First-principles data

Compound; Symmetry; Theory; Formation energy [eV/atom]
Ta2AlC; R3m; SevenNet-l3i5 (machine-learned potential); -0.52
Cl2I4Rb2Tc; C2/m; PBEsol; -1.01
Zn4Hg4SeSTe6; Cm; PBEsol; -0.26
BaCa2Mg9; R-3m; PBEsol; -0.10